Calculated properties

Crystal; Symmetry; Functional; Electrical resistivity at 300 K [μΩ-cm]
LuHfZnGa3Al10; P4mm, #99; DFT-r2SCAN; 12.6